First-principles data

At the HSE06 hybrid DFT level, F on O's site next to Nb on Zr's site in monoclinic ZrO2 [P21/c] (charge +1, spin 1/2, on the O site with 3 Zr at a mean 2.09 Å, about C1 symmetry, nucleus: Nb with 6 O at 1.99 to 2.22 Å and 1 F at 2.23 Å, part of the defect and with the most spin) (remark: not checked against measurements) shows a ⁹³Nb quadrupole coupling constant e²Qq/h of 98.6 MHz and an EFG asymmetry (V_xx − V_yy)/V_zz of 0.85. At the DD-PBE0 on HSE06 geometries level, the (Nb_Hf–Sc_Hf) defect complex in baddeleyite-type HfO2 (charge -1, spin 1/2, about C1 symmetry, nucleus: Nb with 7 O at 1.96 to 2.28 Å, part of the defect and with the most spin) (remark: not checked against measurements) shows a ⁹³Nb quadrupole coupling constant e²Qq/h of 124 MHz.